tetragonal ScAuIn$_5$ (P4/mmm), neutral antisite Sc on the In sublattice (12-fold site), 28-atom cell
functional: PBEsol
density of states within about 0.4 eV of the Fermi energy: 0.470 states/eV per atom

tetragonal BaAu$_3$Si (I4mm)
functional: HSE06
density of states within about 0.4 eV of the Fermi energy: 0.342 states/eV per atom